formula	space group	case	functional	result
BaSr3Sb4O14	Amm2	-	r2SCAN	calculated energy band gap 0.00 eV
Mn4PSb2As	Pm	-	MACE-MPA-0 (machine-learned potential)	mixing enthalpy with respect to Pm Mn4PAs3 and Pm Mn4PSb3 65.55 meV per atom
Ta5Nb3Si6 (tantalum niobium silicide)	Amm2	-	optB88-vdW	DOS within ~0.4 eV of EF 0.530 states/eV per atom
Sc5PSe4 (100) surface	I4/m	8.5 Å film	HSE03	WF 2.81 eV